## BeCN2, thin film exposing the (100) face, film thickness ~9 Å, plane indexed on the ordered lattice, Ge replacing the outermost C atoms
sX-LDA results
computed minimum direct band gap: 1.339 eV

## Zn2Hg2CdSe5 (010) (space group Imm2), film thickness 8.3 Å
HSE06 results
computed minimum direct band gap: 1.668 eV

## MgF2, (110) film, about 10 Å thick, with H for the outermost F
GW (G0W0@PBEsol) results
remark: doubtful
computed minimum direct band gap: 8.815 eV

## Na6OTe2 (space group P-3m1)
r2SCAN+D4 results
computed minimum direct band gap: 2.083 eV